Task: estimate the PET-OMat-S (machine-learned potential) result for a Cd atom occupying a Na lattice site (6-fold site) in Na2AuSn3 (space group P63/mmc) (1 in every 8 substituted).
Answer: substitutional energy 0.89 eV

Task: estimate the r²SCAN+SOC result for Cd substituting for Zn (site 1 of 3) in RhPd4Zn5 (space group P4/mmm) (1 in 20) (remark: doubtful: it includes the strain energy of another functional's geometry).
Answer: substitutional energy 0.59 eV